First-principles data

KRuO₃ (potassium ruthenium oxide) (space group P2₁/c) was studied in PBEsol, where its formation energy equals -1.2 eV per atom.
BaCu₂InS₄ (barium copper indium sulfide) (space group I-42m) was studied in SevenNet-0 (machine-learned potential), where its formation energy equals -0.8 eV per atom.
Within r2SCAN+D3(BJ), HfSnVS₆ (hafnium tin vanadium sulfide) (space group P312) is found to have a formation energy of -1.1 eV per atom.
Within PBEsol, IrCr₂SbO₈ (space group Cmmm) is found to have a formation energy of -1.6 eV per atom.
LaScSb (lanthanum scandium antimonide) (space group I4/mmm) was studied in r²SCAN, where its formation energy equals -1.0 eV per atom.
Within SevenNet-0 (machine-learned potential), intermetallic Fe₂NiPd (space group P4/mmm) is found to have a formation energy of 0.0 eV per atom.
Ru₆HfGe₄ (ruthenium hafnium germanide) (space group P-6m2) was studied in vdW-DF2, where its formation energy equals 0.0 eV per atom.
C₂₂H₂₅Br₂NO₂S₂Ge (space group P-1) was studied in r2SCAN+D3(BJ), where its formation energy equals -0.1 eV per atom.